Simulation summary

Within PBEsol, Sn3GeSi (R3m) is found to have an energy of formation of 0.1 eV/atom.
Within PBEsol, Ca2AlN4 (I4/mmm) is found to have an energy of formation of -0.1 eV/atom.
MgHg2Zn2Se5 (I-4m2) was studied in HSE06, where its energy of formation equals -0.7 eV/atom.
Within LDA, Ca3La3As2PS3 (Cm) is found to have an energy of formation of -1.9 eV/atom.